DFT-PBEsol run on VCoGa2 [P4/mmm, #123] finished: elastic constant C13 = 158.5 GPa, elastic constant C33 = 208.8 GPa, elastic constant C44 = 128.4 GPa, Poisson's ratio (Hill average) = 0.310, longitudinal speed of sound in a polycrystal = 5.853 km/s, transverse speed of sound in a polycrystal = 3.072 km/s